DFT results

Within DFT (PBEsol), In2LaRh in Cmcm is found to have a density of states within about 0.4 eV of the Fermi energy of 0.481 states/eV per atom. O2SbZr2 in Fmmm was studied in DFT (PBEsol) (remark: doubtful: it relaxed to a cell whose proportions differ from the given one's by over 8%), where its density of states within about 0.4 eV of the Fermi energy equals 0.306 states/eV per atom. Within r²SCAN+rVV10, tantalum at the tungsten position in NbSe8TiW2 in P-6m2 (1-in-8 replacement) (remark: doubtful: the cells may differ in a second way, such as a distortion that only some of them made, so their differences needn't come from the stated change) is found to have a density of states within about 0.4 eV of the Fermi energy of 0.392 states/eV per atom. Platinum at the palladium position (site 2 of 4) in Pd9TeY2 in P4/mmm (1-in-36 replacement) was studied in DFT (PBEsol), where its density of states within about 0.4 eV of the Fermi energy equals 0.544 states/eV per atom. Co7Ni4Ru in P3m1 was studied in DFT (r2SCAN), where its density of states within about 0.4 eV of the Fermi energy equals 0.899 states/eV per atom, its spin polarisation in the vicinity of the Fermi level equals -54.71 % and its highest spin moment of any atom equals 1.942 Bohr magnetons. Calcium at the hafnium position (15-fold site) in Hf5Si3 in P63/mcm (1-in-20 replacement) was studied in rev-vdW-DF2, where its density of states within about 0.4 eV of the Fermi energy equals 0.485 states/eV per atom. A neutral germanium-site vacancy in CuGaGeZr in P4/nmm (32-atom host supercell) was studied in DFT (r2SCAN), where its density of states within about 0.4 eV of the Fermi energy equals 0.509 states/eV per atom. Selenium at the carbon position (4-fold site) in Al8C3N4 in R-3m (1-in-12 replacement) was studied in hybrid DFT (HSE06), where its density of states within about 0.4 eV of the Fermi energy equals 0.047 states/eV per atom. Within optB88-vdW, gold at the aluminum position (site 4 of 4) in Al8Mo3 in C2/m (1-in-24 replacement) is found to have a density of states within about 0.4 eV of the Fermi energy of 0.334 states/eV per atom. Magnesium at the silver position in AgPt3 in P-6m2 (1-in-9 replacement) was studied in DFT (PBEsol), where its density of states within about 0.4 eV of the Fermi energy equals 1.085 states/eV per atom. Rh5Ge3 in Pbam was studied in hybrid DFT (HSE06), where its density of states within about 0.4 eV of the Fermi energy equals 0.386 states/eV per atom. A neutral scandium-site vacancy in Pd2ScY in Fm-3m (32-atom host supercell) was studied in r²SCAN+SOC, where its density of states within about 0.4 eV of the Fermi energy equals 0.586 states/eV per atom. Within DFT (r2SCAN), Li substituting for Au in Sr2AuZn5 in P21/m (1 in 4) is found to have a density of states within about 0.4 eV of the Fermi energy of 0.502 states/eV per atom. Lithium at the gold position in Au2BaMg2 in I4/mmm (1-in-10 replacement) was studied in DFT (PBEsol), where its density of states within about 0.4 eV of the Fermi energy equals 0.529 states/eV per atom. Antimony at the tin position (next to 11 Ag and 1 Sn) in Ag8Sn3 in C2/m (1-in-9 replacement) was studied in r²SCAN+SOC, where its density of states within about 0.4 eV of the Fermi energy equals 0.295 states/eV per atom. Ca2In7Rh2Sn in Pmm2 (middle dopant pair) was studied in HSE12s, where its density of states within about 0.4 eV of the Fermi energy equals 0.213 states/eV per atom. A neutral Sn-on-Si antisite (site 5 of 6) in SnSi3C2Ge2 in Pm (32-atom cell) was studied in DFT (r2SCAN), where its density of states within about 0.4 eV of the Fermi energy equals 0.069 states/eV per atom. Within hybrid DFT (HSE06), HfN5Ti5 in P-1 is found to have a density of states within about 0.4 eV of the Fermi energy of 0.343 states/eV per atom. Germanium at the tin position (site 1 of 3) in Al2N8Sn3Zn3 in Pm (1-in-6 replacement) was studied in DFT (r2SCAN), where its density of states within about 0.4 eV of the Fermi energy equals 0.108 states/eV per atom. A neutral germanium-site vacancy (site 6 of 8) in ordered Sn0.2Ge0.8 in Cm (30-atom host supercell) was studied in DFT (PBEsol), where its density of states within about 0.4 eV of the Fermi energy equals 0.228 states/eV per atom. Within MS-B86bl, InPd5Se in P4/mmm is found to have a density of states within about 0.4 eV of the Fermi energy of 0.436 states/eV per atom. Within DFT (r2SCAN), Ti substituting for Zr in ScZr4 in C2/m (1 in 24) is found to have a density of states within about 0.4 eV of the Fermi energy of 1.390 states/eV per atom. Within DFT (r2SCAN), antimony at the palladium position in CsCl-type AlPd (1-in-16 replacement) is found to have a density of states within about 0.4 eV of the Fermi energy of 0.270 states/eV per atom. Within DFT (PBEsol), Hf6RuIn2 in P-62m is found to have a density of states within about 0.4 eV of the Fermi energy of 1.011 states/eV per atom.